Simulation summary

| Formula | Symmetry | Method | Softest optical mode frequency at q = 0 (negative if unstable) [cm^-1] |
|---|---|---|---|
| tetragonal ZrSn2CuN (zirconium tin copper nitride) | P4/mmm | PET-OMAD-S (machine-learned potential) | -249.0 |